Q: What does r²SCAN give for a Mn dopant on a Zr site in HfZrO$_4$ (HZO) (Cmmm)?
A: The local moment on the Mn atom (charge -1, in its PAW sphere) is 3.75 μB and the local moment on the Mn atom (charge -2, in its PAW sphere) is 4.51 μB.